Computed values

At the scalar-relativistic ωB97M-V level, the lanthanum–lead neutral-atom pair in isolation (lowest electronic state found, relative to the separate atoms) (remark: not checked against measurements; lacks spin-orbit coupling, which matters here) shows an interaction energy (1.2 Å apart) of 166.5 eV, an interaction energy (1.3 Å apart) of 113.4 eV, an interaction energy (1.4 Å apart) of 78.33 eV, an interaction energy (1.5 Å apart) of 54.42 eV, an interaction energy (1.6 Å apart) of 37.73 eV and an interaction energy (1.8 Å apart) of 17.39 eV.
At the scalar-relativistic PBE0 level, the hafnium–thallium neutral-atom pair in isolation (lowest electronic state found, relative to the separate atoms) (remark: not checked against measurements; lacks spin-orbit coupling, which matters here) shows an interaction energy (1.2 Å apart) of 134.8 eV, an interaction energy (1.3 Å apart) of 89.10 eV, an interaction energy (1.4 Å apart) of 59.62 eV, an interaction energy (1.5 Å apart) of 40.28 eV, an interaction energy (1.6 Å apart) of 27.30 eV and an interaction energy (1.8 Å apart) of 11.98 eV.